DFT results

SrAg2Te2 (P-3m1); rSCAN; calculated energy band gap: 1.3 eV
SbNS (P21/c); rVV10; calculated energy band gap: 1.1 eV